DFT results

Crystal, Symmetry, Case, Theory, Work function [eV]
tetragonal PoGa2Se4, I4/m, "(1 0 0) facet, slab thickness = 3.8 Å", GGA-PBEsol, 5.9